Computed values

Calculations on an Al atom (bonded to O and 2 C, and to F of the surface) of intact adsorbed AlMe2(OiPr) on Si(100)-(2×1), with one F on each dimer atom (coverage 0.85 per nm²) with PBEsol ΔSCF on r²SCAN+rVV10 geometries (remark: not checked against measurements; at best metastable, as a reacted form is lower) yield a core-level Al 2p3/2 binding-energy shift (relative to Al bonded to O and 2 C in gaseous AlMe2(OiPr)) of 0.75 eV.

With PBEsol ΔSCF on r²SCAN+rVV10 geometries, we obtain for a surface Al atom (bonded to 3 N, and to Si of the adsorbate; 0.1 Å above the adsorbate-free surface's top heavy atom) beside the adsorbed product of the step Si2Cl6 → SiCl3* + SiCl3* (SiCl3 = trichlorosilyl) on clean (10-10) surface of AlN (adsorbed at an areal density of 1.08/nm²) (remark: its lab check passed, but had no case like this; the product may have lower forms) a core-level Al 2p3/2 binding-energy shift (relative to the substrate's own line) of 1.20 eV.

Calculations on an Al atom (in CH3AlCl; bonded to C and Cl, and to N and Ti of the surface) of the adsorbed product of the step AlMe2Cl → AlMeCl* + Me* on clean (100) surface of TiN (adsorbed at an areal density of 0.86/nm²) with RPBE ΔSCF on r²SCAN+rVV10 geometries (remark: not checked against measurements; the program warned about the relaxation's electronic state; the product may have lower forms) yield a core-level Al 2p3/2 binding-energy shift (relative to Al bonded to 2 C and Cl in gaseous AlMe2Cl, after adding the adsorbate-free surface's work function) of -4.76 eV.

Calculations on a surface Al atom (bonded to 5 O, and to O of the adsorbate; 0.2 Å below the adsorbate-free surface's top heavy atom; one of 2 alike) beside reacted acetic acid (split into C2H3O2 (on Al) and H (on O)) on clean α-Al2O3(1-102) slab (adsorbed at an areal density of 0.82/nm²) with PBEsol ΔSCF on r²SCAN+rVV10 geometries (remark: other products may be lower) yield a core-level Al 2p3/2 binding-energy shift (relative to the substrate's own line) of 0.16 eV.

With HSE06 ΔSCF on r²SCAN+rVV10 geometries, we obtain for an Al atom (in CH3AlCl; bonded to C and Cl, and to 3 O of the surface) of the adsorbed product of the step O-H* + AlMe2Cl → O-AlMeCl* + CH4 on Ta2O5 (amorphous, 4.7 surface OH per nm²) (adsorbed at an areal density of 0.79/nm²) (remark: not checked against measurements; one small patch, and a learned potential made the glass; the surface is metastable, as it has a lower form; the product may have lower forms) a core-level Al 2p3/2 binding-energy shift (relative to Al bonded to 2 C and Cl in gaseous AlMe2Cl) of -1.95 eV.

Calculations on an Al atom (bonded to 2 C and 2 Cl) of intact adsorbed [AlMe2Cl]2 on α-cristobalite SiO2(101) with 4.9 single silanols per nm² (coverage 0.61 per nm²) with r²SCAN ΔSCF on r²SCAN+rVV10 geometries (remark: not checked against measurements; partly dissociated, with a bond stretched by over 18%) yield a core-level Al 2p3/2 binding-energy shift (relative to Al bonded to 2 C and 2 Cl in gaseous [AlMe2Cl]2) of -0.83 eV, an initial-state part of the Al 2p3/2 shift (relative to Al bonded to 2 C and 2 Cl in gaseous [AlMe2Cl]2) of -0.18 eV and a final-state (screening) part of the Al 2p3/2 shift (relative to Al bonded to 2 C and 2 Cl in gaseous [AlMe2Cl]2) of -0.65 eV.